Formula & Symmetry & System & Method & Computed largest energy gap near the Fermi level [eV] & Computed energy gap between occupied and unoccupied states [eV] \\
\hline
GeSi5 & P-3m1 & Bi substituting for Ge, 1 in 6 & PBE & 0.479 & 0.000 \\
VBiMg₂O₆ & Pnma, no. 62 & neutral Bi-on-vanadium antisite defect, 40-atom cell & HSE06 & 2.616 & 2.616 \\